Simulation summary

| formula | symmetry | system | functional | remark | result |
|---|---|---|---|---|---|
| clean Co(0001) | - | surface Co atom (bonded to H and 9 Co; level with the adsorbate-free surface's top heavy atom; one of 2 alike) beside the adsorbed product of the step GeH4 → GeH3* + H*, adsorbed at a surface density of 1.19 × 10¹⁴ per cm² | r²SCAN on r²SCAN+rVV10 geometries | the product may have lower forms | ground-state q_Bader(Co) 0.06 e; Bader charge on core-ionised Co, counting the hole's positive charge -0.05 e; ground-state μ_spin(Co) 1.80 μB; Co local magnetic moment (spin part, with core hole) 0.47 μB |
| diamond cubic silicon | Fd3̄m | oxygen–platinum defect pair (Oᵢ–Pt_Si), μ_tot(q = 0) = 0 μB, μ_tot(q = -1) = 1 μB | DD-r²SCAN | such barriers missed their lab check, and real ones can be far lower | classical activation energy for electron capture at charge 0, from the CC diagram 0.06 eV; Marcus-theory energy barrier to electron capture, initial charge 0 0.05 eV; hole capture barrier from Marcus theory (initial charge state -1) 1.34 eV |